Calculated properties

Within HSE06-D3(BJ)//r2SCAN+rVV10, the reaction N-SiI3* + NH3 → N-SiI2(NH2)* + HI (co-reactant's ligand exchange; following N-H* + SiI4 → N-SiI3* + HI; the grafted Si is bonded to one NH of the surface) on β-Si$_{3}$N$_{4}$(0001) surface with 6.0 NH$_{2}$/nm² and 6.0 NH/nm² (1.50 nm² cell) is found to have a calculated gap between the highest occupied and lowest unoccupied levels of the unreacted thin slab (surface states included) of 3.13 eV, a highest occupied orbital energy E$_{HOMO}$ of the unreacted slab (vacuum level at zero) of -5.52 eV, a lowest unoccupied energy level of the starting slab with respect to vacuum of -2.39 eV, a calculated energy gap of the reacted thin slab including surface states once any gaseous product has left of 4.07 eV, an ε$_{HOMO}$ of the product slab relative to the vacuum level after removal of any volatile product of -5.55 eV and an energy of the slab's lowest unoccupied state relative to the vacuum level after reaction and removal of any gas-phase product of -1.47 eV.
The etch step (*Si)2SiBr2 + H2O(g) → (*Si)SiBr2(OH) + *SiH (H2O breaking the Si-Si back bond; once the site has reacted with 1 Br2) on silicon (100) surface in the 2×1 reconstruction with one bromine atom at each end of every dimer (1.18 nm² cell) was studied in HSE06-D3(BJ)//r2SCAN+rVV10 (remark: includes the strain of a crowded layer; its k-points omit Γ, so the gap may be too wide; one ligand starts as a bridge to another atom), where its calculated gap between the highest occupied and lowest unoccupied levels of the thin slab before reaction, including surface states equals 1.85 eV, its slab valence band maximum (VBM) including surface states, relative to vacuum, before reaction equals -6.13 eV and its pre-reaction lowest unoccupied energy level of the slab with respect to vacuum equals -4.28 eV.
Within HSE06-D3(BJ)//r2SCAN+rVV10, the reaction O-H* + In(acac)3 → O-In(acac)2* + Hacac (first ligand exchange) on (0001) surface of α-Al$_{2}$O$_{3}$, hydroxylated with 15.3 bridging OH per nm² (1.37 nm² cell) (remark: crowded by its periodic images) is found to have a calculated band gap of the thin slab at the transition state (surface states included) of 4.14 eV.
The etch step (*Ge)2Ge(OH)2 + HF(g) → (*Ge)GeF(OH)2 + *GeH (HF breaking the Ge-Ge back bond; once the site has reacted with 1 H2O) on germanium (100) surface in the 2×1 reconstruction with one hydrogen atom at each end of every dimer (1.28 nm² cell) was studied in HSE06-D3(BJ)//r2SCAN+rVV10 (remark: its k-points omit Γ, so the gap may be too wide), where its calculated gap between the highest occupied and lowest unoccupied levels of the thin slab before reaction, including surface states equals 1.81 eV, its slab valence band maximum (VBM) including surface states, relative to vacuum, before reaction equals -5.14 eV, its pre-reaction lowest unoccupied energy level of the slab with respect to vacuum equals -3.34 eV, its calculated thin-slab band gap including surface states at the transition state equals 1.76 eV and its calculated gap between the highest occupied and lowest unoccupied levels of the thin slab with adsorbed products, including surface states equals 1.85 eV.
Within HSE06-D3(BJ)//r2SCAN+rVV10, the reaction F* + H* → HF(g) (recombinative desorption) at facing atoms of two dimer rows (Ge-F and Ge-H) on otherwise H-covered Si(001)-2×1 (2.36 nm² cell) (remark: its k-points omit Γ, so the gap may be too wide) is found to have a calculated gap between the highest occupied and lowest unoccupied levels of the unreacted thin slab (surface states included) of 2.41 eV, a highest occupied orbital energy E$_{HOMO}$ of the unreacted slab (vacuum level at zero) of -5.80 eV, a lowest unoccupied energy level of the starting slab with respect to vacuum of -3.38 eV and a calculated band gap of the thin slab at the transition state (surface states included) of 1.60 eV.
Within HSE06-D3(BJ)//r2SCAN+rVV10, the reaction Si2Cl6 → SiCl3* + SiCl3* (dissociative adsorption; SiCl3 = trichlorosilyl) on bare GaN(10-10) (0.99 nm² cell) is found to have a calculated gap between the highest occupied and lowest unoccupied levels of the unreacted thin slab (surface states included) of 2.82 eV, a highest occupied orbital energy E$_{HOMO}$ of the unreacted slab (vacuum level at zero) of -6.30 eV, a lowest unoccupied energy level of the starting slab with respect to vacuum of -3.49 eV, a calculated energy gap of the reacted thin slab including surface states once any gaseous product has left of 2.86 eV, an ε$_{HOMO}$ of the product slab relative to the vacuum level after removal of any volatile product of -6.48 eV and an energy of the slab's lowest unoccupied state relative to the vacuum level after reaction and removal of any gas-phase product of -3.62 eV.
The etch step (*O)3SiF + ClF3(g) → (*O)2SiF2 + *OClF2 (ClF3 breaking the Si-O back bond) on amorphous SiO$_{2}$ slab carrying 4.1 F atoms per nm² of surface (at the Si that starts bonded to F at 1.56, O at 1.61, O at 1.62 and O at 1.64 Å, whose 1.64 Å bond breaks, 1.45 nm² cell) was studied in HSE06-D3(BJ)//r2SCAN+rVV10 (remark: one edge is a state of the slab's back; one patch of a glass that a learned potential made; one site of one small amorphous model; the surface is metastable, as it has a lower form), where its calculated gap between the highest occupied and lowest unoccupied levels of the thin slab before reaction, including surface states equals 7.63 eV, its slab valence band maximum (VBM) including surface states, relative to vacuum, before reaction equals -9.82 eV, its pre-reaction lowest unoccupied energy level of the slab with respect to vacuum equals -2.19 eV, its calculated thin-slab band gap including surface states at the transition state equals 4.59 eV and its calculated gap between the highest occupied and lowest unoccupied levels of the thin slab with adsorbed products, including surface states equals 4.72 eV.
The reaction H2(g) + Cl* → H* + HCl(g) (exchange with a surface group; the molecule's H atom bonds to the surface group's Cl atom, and the rest of the molecule stays on the surface) at a surface Ga atom on GaP(110) slab, otherwise clean (a neighbouring P bears H, 1.25 nm² cell) was studied in HSE06-D3(BJ)//r2SCAN+rVV10 (remark: its k-points omit Γ, so the gap may be too wide), where its calculated gap between the highest occupied and lowest unoccupied levels of the unreacted thin slab (surface states included) equals 2.39 eV, its highest occupied orbital energy E$_{HOMO}$ of the unreacted slab (vacuum level at zero) equals -6.27 eV, its lowest unoccupied energy level of the starting slab with respect to vacuum equals -3.87 eV, its calculated energy gap of the reacted thin slab including surface states once any gaseous product has left equals 2.41 eV, its ε$_{HOMO}$ of the product slab relative to the vacuum level after removal of any volatile product equals -5.97 eV and its energy of the slab's lowest unoccupied state relative to the vacuum level after reaction and removal of any gas-phase product equals -3.56 eV.